Calculated properties

La-Mg-Cu compound La5MgCu4 (P4/mmm)
functional: r²SCAN
permittivity at 633 nm (ε1): -4.2
permittivity at 633 nm (ε2): 16

TaRh9Sn2 (P4/mmm)
functional: r²SCAN
permittivity at 633 nm (ε1): 1.5
permittivity at 633 nm (ε2): 33

barium rhodium bismuth antimonide BaRhBiSb (Cmcm)
functional: r2SCAN+rVV10
permittivity at 633 nm (ε1): 1.3
permittivity at 633 nm (ε2): 16

Ba2AgZn4Ge3 (P-4m2)
functional: r²SCAN
permittivity at 633 nm (ε1): 6.2
permittivity at 633 nm (ε2): 23

Mg-Hf-Ir-Ga compound MgHfIrGa (F-43m)
functional: r²SCAN
permittivity at 633 nm (ε1): 3.7
permittivity at 633 nm (ε2): 15

La2NiIr3 (R-3m)
functional: r²SCAN
permittivity at 633 nm (ε1): -7.9
permittivity at 633 nm (ε2): 22

Y-Zn-Al compound Y2Zn12Al5 (R-3m)
functional: r²SCAN
permittivity at 633 nm (ε1): -10
permittivity at 633 nm (ε2): 41

LaHg3 (P63/mmc)
functional: r²SCAN
permittivity at 633 nm (ε1): -6.7
permittivity at 633 nm (ε2): 11

Ca-Mg-Ni compound Ca2Mg3Ni2 (C2/m)
functional: r²SCAN
permittivity at 633 nm (ε1): -7.9
permittivity at 633 nm (ε2): 13

FeRuP (P4/nmm)
functional: r²SCAN
permittivity at 633 nm (ε1): 9.5
permittivity at 633 nm (ε2): 30

quadruple perovskite CeCu3Mn4O12
functional: r2SCAN+U
permittivity at 633 nm (ε1): 5.4
permittivity at 633 nm (ε2): 4.3

Zr-Ag-Au-In compound ZrAgAuIn (F-43m)
functional: r²SCAN
permittivity at 633 nm (ε1): 8.6
permittivity at 633 nm (ε2): 17

TaSi2 (I4/mmm)
functional: r²SCAN
permittivity at 633 nm (ε1): 9.8
permittivity at 633 nm (ε2): 20

Ta-Mn-Ru compound Ta5Mn4Ru (P4/mmm)
functional: r²SCAN
permittivity at 633 nm (ε1): 20
permittivity at 633 nm (ε2): 34

calcium rhodium phosphide CaRh6P4 (P-6m2)
functional: r²SCAN
permittivity at 633 nm (ε1): 8.0
permittivity at 633 nm (ε2): 21

gold arsenide Au5As (P4/mmm)
functional: r²SCAN
permittivity at 633 nm (ε1): -16
permittivity at 633 nm (ε2): 12